According to r²SCAN, the (100) surface of IrPt4Pd3 (I4/mmm) (3.9 Å film) has a mean nearest-neighbour (NN) spacing of 2.656 Å, a separation of the film's two opposite outermost atomic planes of 2.931 Å and a minimum distance between any two atoms of 2.602 Å.